First-principles data

GaF3 in R-3c, neutral Ga vacancy, 32-atom cell; PBE; average nearest-neighbor outward relaxation at the defect site: -0.009 Å; greatest distance moved by any host atom: 0.604 Å
fcc In (0 0 1) surface, 9.5 Å film; LDA (remark: doubtful); average DOS within approximately ±0.2 eV of the Fermi level: 0.555 states/eV per atom
HfTiC2 (1 1 0) surface in P4/mmm, tetragonal, 8.9 Å film; PBE; average DOS within approximately ±0.2 eV of the Fermi level: 0.173 states/eV per atom
2H-MoS2, In_Mo, under +1% of biaxial strain in the (0001) plane, 1 in 8; HSE03 (remark: doubtful: the moment doesn't fit the electron count, so bands are partly filled on this k-mesh); theoretical largest gap near EF: 0.303 eV; theoretical energy of the lowest unoccupied state relative to the highest occupied state: 0.000 eV; total spin moment ms of the cell: 1.5 Bohr magnetons; maximum spin magnetic moment on a single atom: 0.214 Bohr magnetons